Calculated properties

Compound, Symmetry, System, Theory, Remark, Result
Zr on Mo's site beside O on S's site in free-standing monolayer 2H-MoS2, -, -, HSE, not checked against measurements, Eb (positive means attraction) for neutral defects 0.59 eV
a-InZnO (In:Zn = 1:3), -, "In atom (bonded to 5 O; 2.58 Å from the defect) at an O vacancy (charge +2; the missing O was bonded to 2 In and 2 Zn; nearest metals Zn at 2.3 Å, Zn at 2.4 Å, In at 2.5 Å, In at 2.6 Å and Zn at 2.9 Å)", r²SCAN, "such values missed their lab check, which had only other elements; a learned potential made the glass", ¹¹⁵In NQCC (C_Q) -274 MHz; ηQ 0.45
interstitial O in amorphous In-Ga-Zn oxide (In:Ga:Zn = 10:1:1), -, "at a site where it rests at charge 0 as a peroxide ion, with O bonded to In at 2.23 Å, In at 2.25 Å, and O bonded to Zn at 1.97 Å, In at 2.26 Å, In at 2.41 Å", r²SCAN, "a learned potential made the glass; not checked against measurements, and a related check on crystals missed; the RPA puts such levels lower in energy; one site in one model", (0/2−) charge transition level below the CBM 0.35 eV
wurtzite aluminum nitride, "P6_3mc, no. 186", "calcium–zirconium complex (Ca(Al)–Zr(Al)), charge -1, spin 1/2, about Cs symmetry, nucleus: Al with 4 N at 1.89 to 1.90 Å, 5.29 Å from the atom with the most spin", PBEsol on HSE06 geometries, the isotropic part lacks core polarization, isotropic hyperfine parameter a for ²⁷Al 12.2 MHz; axial part b of the aluminum-27 hyperfine interaction (A∥ = A_iso + 2b) 0.40 MHz